{"compound": "thermal ALD of CoSi2 on Si-terminated CoSi2(111) from Co(EtCp)2, then SiH3N(CH3)2", "system": "doses: 10 Pa for 2 s then 100 Pa for 10 s, with 5 s purges", "method": "a mean-field microkinetic model on optB88-vdW//rev-vdW-DF2 (worse than guessing on published processes)", "remark": "this model missed its lab check; growth from the precursor alone may be false; the model has no sink for the precursor's carbon, so any that stays limits growth; no growth of CoSi2, with solid SiC favoured; that may be false, as this functional puts deposition too far uphill", "net Co growth per cycle (100 °C) [atoms/nm²]": 0.00, "net Si growth per cycle (100 °C) [atoms/nm²]": 0.00}
{"compound": "Co2(CO)8/SiH4 thermal ALD of CoSi (Co2(CO)8 dosed first) on Co/Si-terminated CoSi(100)", "system": "doses: 10 Pa for 2 s then 100 Pa for 10 s, with 5 s purges", "method": "a mean-field microkinetic model on RPBE//rev-vdW-DF2 (worse than guessing on published processes)", "remark": "this model missed its lab check; growth from the precursor alone may be false; the model has no sink for the precursor's carbon, so any that stays limits growth; unlimited, CVD-like growth from an endless supply of gas, off the film's composition, with solid C favoured", "net Co growth per cycle (100 °C) [atoms/nm²]": 42, "net Si growth per cycle (100 °C) [atoms/nm²]": 83, "net Co growth per cycle (200 °C) [atoms/nm²]": 30000, "net Si growth per cycle (200 °C) [atoms/nm²]": 59000, "net Co growth per cycle (300 °C) [atoms/nm²]": 170000, "net Si growth per cycle (300 °C) [atoms/nm²]": 340000}